First-principles data

Within vdW-DF-C09, KMnF<sub>2</sub>Cl<sub>2</sub> in C2/m, monoclinic (remark: not the ground state) is found to have a largest single-site spin moment (m<sub>max</sub>) of 3.594 Bohr magnetons.
A (010) slab of KAuCl2 in C2/m (film 14.8 angstroms in thickness) was studied in HSE06, where its surface formation energy equals 0.10 J m⁻².